crystal  space group  system  method  remark  substitution energy [eV]
OII-HfO2  -  lead-for-hafnium substitution, 1/8 substitution  DFT-r2SCAN  -  8.91
Sn2TiO4  P42/mbc  Ge substituting for Ti, 1 in 4  DFT-PBEsol  -  4.41
Ca2Ru2O7  I41/amd  Pb substituting for Ru, 1 in 8  DFT-PBEsol  -  1.66
H2InAsO5  P-1  lead-for-indium substitution, 1/4 substitution  PET-OMat-S (machine-learned potential)  -  2.14
Ga4PAs3  Pm  selenium-for-arsenic substitution (site 5 of 6), 1/12 substitution  DFT (LDA)  doubtful: it includes the strain energy of another functional's geometry  0.39
Y6P3TeSe2  P-1  chlorine-for-phosphorus substitution (site 2 of 2), 1/9 substitution  MS0  doubtful: it includes the strain energy of another functional's geometry  1.18
TiW2NbSe8  P-6m2  Ta substituting for W, 1 in 8  MACE-MPA-0 (machine-learned potential)  doubtful: it includes the strain energy of another functional's geometry  -0.84
defect chalcopyrite Ga2ZnSe4  -  copper-for-zinc substitution, 1/5 substitution  r2SCAN+D4+SOC  doubtful: it includes the strain energy of another functional's geometry  1.79
CuRbTe3  C2/c  cadmium-for-copper substitution, 1/6 substitution  DFT-HSE06  doubtful: it includes the strain energy of another functional's geometry  -0.41
Ga2AlB3As6  P1  Te substituting for As (site 5 of 6), 1 in 24  DFT-r2SCAN  -  1.71
Cu2ZnSiS2Te2  C2  Sb substituting for Te, 1 in 8  DFT-PBEsol  -  0.90
Bi2S2Se  -  iodine-for-selenium substitution in a sheet, 1/7 substitution  DFT-PBEsol  -  0.67
AlZn3Ag4Ca2  C222  gallium-for-zinc substitution (8-fold site), 1/9 substitution  DFT-PBEsol  -  -0.31
β-PbO2  P42/mnm  Fe substituting for Pb, 1 in 8  DFT-r2SCAN  -  -0.03
HgCdSeTe  P3m1  antimony-for-selenium substitution (site 1 of 3), 1/9 substitution  optB86b-vdW  doubtful: it includes the strain energy of another functional's geometry  1.21
C40 WSi2  -  antimony-for-silicon substitution, 1/18 substitution  MS0  doubtful: it includes the strain energy of another functional's geometry  2.96
Ir6FeMo  P4/mmm  tungsten-for-molybdenum substitution, 1/4 substitution  DFT (LDA)  not the ground state; doubtful: it includes the strain energy of another functional's geometry  -0.04
TiHf2TaSe8  P2/m  Cl substituting for Se (site 2 of 4), 1 in 16  optB88-vdW  doubtful: it includes the strain energy of another functional's geometry  -0.71
Ba2SiS4  P21/m  aluminum-for-silicon substitution, 1/4 substitution  r2SCAN+D4  -  0.67
Ru2La2CGe2  C2/m  yttrium-for-lanthanum substitution, 1/8 substitution  PET-MAD-S 1.6 (machine-learned potential)  -  0.01
Zn4MoZr  F-43m  manganese-for-molybdenum substitution, 1/4 substitution  DFT-HSE06  -  -0.57
Nb2Ti4CN5  C2/m  chlorine-for-nitrogen substitution (site 3 of 3), 1/15 substitution  TM  doubtful: it includes the strain energy of another functional's geometry  3.55
Nb8CN3  P-3m1  phosphorus-for-nitrogen substitution (site 2 of 2), 1/12 substitution  DFT-PBEsol  -  2.68
AlTi  Pmma  zirconium-for-titanium substitution (next to 6 Al and 6 Ti), 1/16 substitution  DFT-HSE06  -  0.36